DFT results

According to optB88-vdW on rev-vdW-DF2 geometries, an ordered monolayer of the phosphonic acid C10H6F17O3P (R-PO(OH)2 → RPO3H* + H*, R = 1H,1H,2H,2H-perfluorodecyl, H* on a surface anion) on bare monoclinic HfO2(-111) (remark: this kind of calculation missed its lab check; at one density or more, protons moved, so the layer isn't quite the equation's product) has a surface density that minimises the energy per molecule, of the two values 2.29 and 3.44 of 2.29 molecules/nm².

According to optB88-vdW on rev-vdW-DF2 geometries, an ordered monolayer of the phosphonic acid C12H24F3O3P (R-PO(OH)2 → RPO3H* + ½ H2, R = 12,12,12-trifluorododecyl) on bare W(110) (remark: this kind of calculation missed its lab check) has a surface density that minimises the energy per adsorbed molecule (3.54, 4.04 and 4.72 compared) of 4.72 molecules/nm².

At the r2SCAN+rVV10 on rev-vdW-DF2 geometries level, an ordered monolayer of the carboxylic acid C9H18O2 (R-COOH → RCOO* + ½ H2, R = octyl) on bare Cu(100) substrate (remark: this kind of calculation missed its lab check) shows a surface density that minimises the energy per adsorbed molecule (3.94, 4.51 and 5.26 compared) of 3.94 molecules/nm².

According to r2SCAN+rVV10 on rev-vdW-DF2 geometries, an ordered monolayer of the thiol C12H23F3S (R-SH → RS* + H*, R = 12,12,12-trifluorododecyl, H* on a surface anion) on clean Cu$_{2}$O(111) (remark: this kind of calculation missed its lab check; a non-stoichiometric surface may be more stable; at one density or more, includes a rearrangement of the surface) has a surface density that minimises the energy per molecule, of the two values 2.15 and 3.23 of 2.15 molecules/nm².